Formula  Space group  Method  Remark  Atomic volume [Å3/atom]
Fe2Ir5Ni2  C2/m  PET-OMat-S (machine-learned potential)  not the ground state  13.3